Calculated properties

According to one-shot HSE06 on r2SCAN+rVV10 orbitals and geometries, a freestanding (011)-oriented monoclinic ZrO2 (P21/c) thin film with a thickness of 8 cation layers (NH3 uptake: 1 per 38 Å² per face) (remark: not checked against measurements; sensitive to the arrangement of H; the k-mesh can miss a band edge) has a χ (bulk CBM, two-surface average) of 1.53 eV.
According to HSE06 on r2SCAN geometries, an O atom (bonded to 1 In, 1 Ga and 2 Zn at 1.83 to 2.61 Å) in InGaZnO4 with an amorphous structure (quenched, defect-free, sample ID 7) (remark: such values missed their lab check; a learned potential made the glass) has a nuclear quadrupole coupling constant C_Q of ¹⁷O of -3.81 MHz.
According to PBEsol on HSE06 geometries, interstitial H (charge +1; 4.2 Å into the amorphous Al2O3 from the interface; nearest its centre are H at 0.0 Å, O at 1.0 Å and O at 2.2 Å) in a stack of Al2O3 (amorphous) on In2O3(001) (bixbyite) (remark: atoms' shifts narrowly missed their lab check; one small model of the interface; includes a wider rearrangement of the stack) has a defect-induced initial-state O 1s binding-energy shift for one atom 2.4 Å from the defect center (higher-valued of 2 site types at that distance) of 0.53 eV, a defect-induced ΔE_B(O 1s) (initial state, averaged over 2 atoms 2.8 Å from the defect center) of 0.27 eV, an initial-state Al 2p binding energy shift due to the defect, for a single atom 2.9 Å from the defect centre of 0.36 eV, an initial-state O 1s binding energy shift due to the defect, for a single atom 3.0 Å from the defect centre of 0.58 eV, an initial-state O 1s binding energy shift due to the defect, for a single atom 3.1 Å from the defect centre of 0.11 eV and an initial-state Al 2p binding energy shift due to the defect, for a single atom 3.2 Å from the defect centre of 0.41 eV.
According to rev-vdW-DF2, the elementary step CH3C(C)CH* + O* → CH2C(C)CH* + OH* on Ru(10-15) (remark: this method missed its lab check) has a reaction barrier referenced to the separately adsorbed reactants of 1.47 eV.
At the transition-state theory on HSE06-D3(BJ)//r2SCAN+rVV10 level, the reaction O-H* + HfCp2Me2 → O-Hf(C5H5)Me2* + CpH (HfCp2Me2 = bis(cyclopentadienyl)dimethylhafnium) at a full inhibitor layer of bis(dimethylamino)dimethylsilane (bound by SiMe2(NMe2)2 + H* → SiC4H12N* + C2H7N; 1.7 per nm²), less one molecule per cell, on amorphous HfO2 with 6.7 OH per nm² (1.19 nm² cell, gas at 10 Pa) (remark: not checked against measurements; from a constrained structure, not a true saddle; one patch of a glass that a learned potential made; with estimated vibrations) shows a log10[k(250 °C)/s⁻¹] for the adsorbed precursor state reacting of -7.4.
According to LDA on r2SCAN geometries, the (111) coherent twin boundary in Ge (Fd-3m) (3% tensile strain normal to the plane, including the work done against the constant normal stress) (remark: not checked against measurements) has a fault energy per unit area of 30.2 mJ/m².
At the binary-encounter-Bethe (BEB) theory on Hartree-Fock orbitals with an ωB97M-V threshold level, gaseous Cu(acac)(NCMe) (name: (acetonitrile)(acetylacetonato)copper) (remark: not checked against measurements; its ionization threshold is unsure; Hartree-Fock's electronic state may differ from DFT's) shows a σ_ion (total, electron impact, 8 eV) of 0.281 Å², a σ_ion (total, electron impact, 10 eV) of 0.863 Å², a σ_ion (total, electron impact, 12 eV) of 1.52 Å², a σ_ion (total, electron impact, 15 eV) of 3.03 Å², a σ_ion (total, electron impact, 20 eV) of 7.13 Å² and a σ_ion (total, electron impact, 30 eV) of 14.1 Å².
According to r2SCAN + Landauer transport, Cu solute at the Σ9 (114)[1-10] STGB in bcc Mo (Mo-site substitution, solute areal density 1.19 nm⁻²) (remark: this method missed its lab check on pure metals' clean boundaries; may not be converged) has an excess specific resistance relative to the clean boundary of -0.028 fΩ m², an areal resistance of 0.862 fΩ m², an average reflection probability R of 51.5 % and an areal Landauer conductance of 0.5968 ×10¹⁵ S/m².
According to r2SCAN+rVV10, a single Kr atom on a pristine freestanding hexagonal SiO2 bilayer (in its well within the opening) has a total spin magnetic moment of 0.00 μB.
According to r²SCAN, an Al atom (bonded to 12 Ti at 2.82 to 3.06 Å; 4.1 Å into the electrode from the electrode's outer plane) in a stack of m-phase HfO2(001) contacted on both sides by Ti3AlC(001) (remark: one small model of the interface; the stack's own moments are left out) has a ground-state atoms-in-molecules (AIM) charge on Al of -1.28 e.
At the PBE0-D3(BJ)/SMD//B3LYP-D4 level, the aqueous cleavage of the Si-Cl bond of Si(OSiH3)(OH)2-Cl (a cluster model of SiO2 with leftover Cl) by acid hydrolysis with H3O⁺ (3 additional explicit H₂O, etchant at 1 mol L⁻¹, associative reaction path) (remark: this method missed its lab check; probably too high, as the hydronium must stay beside the bond) shows an overall free-energy barrier ΔG‡ (25 °C, largest climb from the reactants or any earlier minimum) of 61.8 kJ mol⁻¹ and a common logarithm of the transition-state theory (TST) rate per bond per second in 1 molar etchant at 25 °C of 2.0.
At the scalar-relativistic Hartree-Fock level, the isolated neutral Xe–Bi diatomic system (lowest state found, referenced to the free atoms) (remark: not checked against measurements) shows a V(r = 0.9 Å) of 641.0 eV, a V(r = 1 Å) of 413.6 eV and a V(r = 1.1 Å) of 271.9 eV.
According to ωB97M-V//ωB97X-D3(BJ), the formation of Ti(CH3)Cl2 and HCl from Ti(CH3)Cl3 and a free H atom via gas-phase abstraction (remark: this method missed its lab check on activation energies; a far lower saddle may exist) has an enthalpy of the doublet transition state relative to the separated reactants at 298 K of 12.3 kJ mol⁻¹.
According to HSE06-D3(BJ)//r2SCAN+rVV10, the reaction Ga(CH3)3(g) + H* → Ga(CH3)2* + CH4(g) (exchange with a surface group; the two bonds swap partners) at a surface Si atom on H-terminated Si(110) (calculated in a cell of 1.25 square nanometers) (remark: its k-points omit Γ, so the gap may be too wide) has a calculated thin-slab E_g including surface states prior to reaction of 2.51 eV, an E_HOMO (slab, vs. vacuum, before reaction) of -5.53 eV, a position of the initial slab's lowest empty electronic state relative to E_vac of -3.02 eV, a calculated energy gap of the thin slab including surface states at the reaction's saddle point of 2.46 eV, a calculated electronic gap of the thin slab model with its surface states following the reaction and release of any volatile product of 2.46 eV and a highest occupied level of the slab relative to the vacuum level after the reaction and removal of any gaseous product of -5.35 eV.
According to HSE06 (partly with r2SCAN force constants) + T-matrix and Boltzmann transport, Be_Si in 4H-SiC (4H, hex. Si site, net charge -2, 1E+20 defects/cc, excl. free-carrier scattering) (remark: the same calculation in r2SCAN missed its lab check on dopants that give free carriers; the change in the bonds probably reaches beyond the atoms calculated) has an avg. phonon-defect scattering rate (ΔM only, f = 2 THz) of 0.032 ns⁻¹, an avg. phonon-defect scattering rate (ΔM only, f = 3 THz) of 0.16 ns⁻¹, an avg. phonon-defect scattering rate (ΔM only, f = 4 THz) of 0.49 ns⁻¹, an avg. phonon-defect scattering rate (ΔM only, f = 6 THz) of 2.6 ns⁻¹, an avg. phonon-defect scattering rate (ΔM only, f = 8 THz) of 9.2 ns⁻¹ and an avg. phonon-defect scattering rate (ΔM only, f = 12 THz) of 63 ns⁻¹.
At the transition-state theory with Eckart tunneling on r2SCAN-D4//ωB97X-D3(BJ) (ωB97X-V for some structures) level, the gas-phase oxygen transfer Ru(PhEt) + N2O → RuO(PhEt) + N2 (PhEt: ethylbenzene) (remark: the same calculation in ωB97M-V missed its lab check on rates; a lower saddle may exist; needs a change of spin, so may be far slower; overstated, as the saddle lies below the reactants) shows a log10(k_∞/cm³ molecule⁻¹ s⁻¹) at 100 °C on the triplet surface of -9.5, a log10(k_∞/cm³ molecule⁻¹ s⁻¹) at 200 °C on the triplet surface of -9.9, a log10(k_∞/cm³ molecule⁻¹ s⁻¹) at 300 °C on the triplet surface of -10.5 and a log10(k_∞/cm³ molecule⁻¹ s⁻¹) at 400 °C on the triplet surface of -11.0.
According to r²SCAN, Pd (Fm-3m) (stretched along [110], otherwise unconstrained) (remark: a lower, probably false magnetic state was set aside; run without spin, though a magnetic state lies lower at the highest stress) has a true stress in tension at 12.5% strain of 3.17 GPa.
According to PBEsol, Pca2₁ ZrO2 with 6.25% Ga on cation sites, compensated by vacancies on 1.56% of O sites ((111)-oriented film, ε = -1% (biaxial), one Zr30Ga2O63 special quasirandom structure, monodomain, x1 along the long cell axis, x3 along P referenced to fluorite) (remark: not checked against measurements; the polar phase is strongly distorted) has a stiffness tensor element c11 of 328 GPa, a stiffness tensor element c22 of 380 GPa, a stiffness tensor element c33 of 384 GPa, a stiffness tensor element c23 of 133 GPa, a stiffness tensor element c13 of 118 GPa and a stiffness tensor element c12 of 137 GPa.
At the r2SCAN+rVV10 level, tricarbonyl(trimethylenemethane)ruthenium adsorbed on a full inhibitor layer of acetylacetone (enol) (bound by Hacac + OH* → C5H7O2* + H2O; 2.8 per nm²), less one molecule per cell, on OH-covered wurtzite CoO(0001) (5.7 bridging OH/nm²) as a model for the native oxide on Co (cell footprint 1.40 nm²) (remark: not checked against measurements) shows a molecular adsorption energy (negative if bound) of -0.70 eV.
At the r²SCAN level, Vac_Si in LuSi (Cmcm) shows a ΔV_rel, 192-site supercell of -0.2 Å³ and a shortest vacancy–Si distance of 2.45 Å.
At the transition-state theory on r2SCAN+rVV10 level, methoxo(methyl)bis(methylcyclopentadienyl)hafnium adsorbed on a full inhibitor layer of ethanol (bound by EtOH → C2H5O* + ½ H2; 4.7 per nm²) on clean Cu(111) (cell footprint 1.48 nm²) (remark: not checked against measurements; with estimated vibrations) shows a log10 of the first-order rate constant for molecular desorption in s⁻¹ at 150 °C of 12.5.
At the RPBE-D3//r2SCAN+rVV10 level, butanal adsorbed on dried amorphous SiO2, with strained, exposed Si and 1.4 free OH per nm² (not dissociated, surface concentration 0.69E14 cm-2) (remark: the same calculation in r2SCAN+rVV10 missed its lab check; one small patch, and a learned potential made the glass; the surface is metastable, as it has a lower form; at best metastable, as a reacted form is lower in r2SCAN+rVV10) shows an adsorption energy (negative if bound) of -1.02 eV.
According to HSE06 on r2SCAN geometries, an O atom (bonded to 2 In and 2 Zn; 3.00 Å from the defect) at an O vacancy (charge +2; the missing O was bonded to 1 In, 1 Ga and 2 Zn; nearest metals Zn at 2.1 Å, Zn at 2.1 Å, In at 2.4 Å, Ga at 2.6 Å and In at 3.0 Å) in non-crystalline In–Ga–Zn oxide with [In]:[Ga]:[Zn] = 2:1:3 (remark: such values missed their lab check; a learned potential made the glass) has a nuclear quadrupole coupling constant C_Q of ¹⁷O of 2.95 MHz.
At the r2SCAN + SOC + Boltzmann transport with a constant relaxation time level, AuPb2 (I4/mcm) (r2SCAN-optimized geometry) (remark: the same calculation in r2SCAN missed its lab check on Hall coefficients for a constant mean free path) shows an ordinary low-field Hall coefficient R_H for B ∥ a at 295 K (negative for electrons) of -1.68 ×10⁻¹⁰ m³/C, an initial slope dρ_H/dB of the ordinary Hall resistivity at 295 K for B ∥ c (negative if electron-like) of 1.01 ×10⁻¹⁰ m³/C and a directional mean of the ordinary Hall coefficient for ω_cτ ≪ 1 at 295 K (R_H < 0 for electrons) of -0.786 ×10⁻¹⁰ m³/C.
According to HSE06, Pd_Ge in zinc-blende Ge0.5Si0.5 (F-43m) has a nearest-neighbor Pd-Si distance (charge state 0) of 2.31 Å, an off-center displacement of Pd (charge state 0) of 0.25 Å, a nearest-neighbor Pd-Si distance (charge state -1) of 2.31 Å, an off-center displacement of Pd (charge state -1) of 0.18 Å, a nearest-neighbor Pd-Si distance (charge state -2) of 2.27 Å and an off-center displacement of Pd (charge state -2) of 0.08 Å.
At the transition-state theory on RPBE with r2SCAN+rVV10's prefactor level, a single Ir adatom at a B-type step on Ir(111) with Ge in every other edge site (remark: the same calculation in r2SCAN+rVV10 missed its lab check on barriers; the adatom is metastable, as it's lower once it enters or rearranges the surface; the added element's arrangement is assumed; the prefactor is assumed, and may be tenfold off; only a scale, as the barrier is under 3 kT) shows a single-path rate of adatom descent at the step via atomic exchange at 250 °C of 1.3e+11 s⁻¹ and a single-path rate of adatom descent at the step via atomic exchange at 400 °C of 2.5e+11 s⁻¹.
At the ωB97M-V//ωB97X-D3(BJ) level, gaseous AlMe(hfac) (name: (hexafluoroacetylacetonato)(methyl)aluminium) (remark: not checked against measurements) shows a vertical ionization potential of 7.38 eV, an adiabatic ionization energy of 6.94 eV and an electron affinity at the fixed neutral geometry of 0.89 eV.
At the LAK on r2SCAN geometries level, an O atom (bonded to 3 In at 2.04 to 2.11 Å) in amorphous In-Ga-Zn oxide (In:Ga:Zn = 2:1:1) (defect-free, quenched sample 6) (remark: such values missed their lab check; a learned potential made the glass) shows a nuclear quadrupole coupling constant C_Q of ¹⁷O of 4.59 MHz.
At the r2SCAN + T-matrix and Boltzmann transport level, Y on In's site in bixbyite In2O3 (Ia-3) (C2-symmetric In site, neutral, 1e20 defects/cm³) (remark: this method missed its lab check) shows an avg. phonon-defect scattering rate (ΔM only, f = 0.5 THz) of 0.00079 ns⁻¹, an avg. phonon-defect scattering rate (ΔM only, f = 1 THz) of 0.013 ns⁻¹, an avg. phonon-defect scattering rate (ΔM only, f = 1.5 THz) of 0.066 ns⁻¹, an avg. phonon-defect scattering rate (ΔM only, f = 2 THz) of 0.22 ns⁻¹, an avg. phonon-defect scattering rate (ΔM only, f = 3 THz) of 1.5 ns⁻¹ and an avg. phonon-defect scattering rate (ΔM only, f = 4 THz) of 6.0 ns⁻¹.
According to r2SCAN with HSE06 band edges, Au_Ga in CuAu-ordered Ga0.5Al0.5As (P-4m2) (atomically ordered alloy) (remark: spin-orbit coupling matters here, and is left out; less sure for a partly filled d or f shell) has a (0/1−) level relative to the valence band maximum of 0.61 eV, a (0/1−) level's depth below the conduction band minimum of 1.24 eV, a (1−/2−) level relative to the valence band maximum of 1.04 eV and a (1−/2−) level's depth below the conduction band minimum of 0.80 eV.
At the transition-state theory on ωB97M-V//r2SCAN+rVV10 level, acetylacetone (enol) adsorbed on β-Si3N4(0001) with 6.0 OH and 6.0 NH per nm² (1.50 nm² cell, gas at 10 Pa) (remark: not checked against measurements; the slab has a lower form) shows a log10(equilibrium coverage) of the molecularly adsorbed species at 250 °C, as a fraction of sites and with reactions neglected of -5.8.
At the harmonic transition-state theory on rev-vdW-DF2 level, the reaction Ir(EtCp)* + H* → Ir* + EtCpH* on Al/Ir-terminated IrAl(110) (EtCpH: 1-ethylcyclopentadiene) (remark: this method missed its lab check on barriers; a much lower path may exist; DFT didn't follow the whole path) shows a log10 of the forward rate constant in site⁻¹ s⁻¹ at 200 °C and unit coverages of -10.2, a log10 of the forward rate constant in site⁻¹ s⁻¹ at 300 °C and unit coverages of -6.4, a log10 of the forward rate constant in site⁻¹ s⁻¹ at 400 °C and unit coverages of -3.7 and a log10 of the reverse rate coefficient in s⁻¹ per surface site at 300 °C, for unit coverages of the reacting species of 5.4.